Computed values

## PtAl4 (space group R-3m, #166)
r²SCAN+SOC results
electronic density of states near the Fermi level (within about 0.2 eV): 0.366 states/eV per atom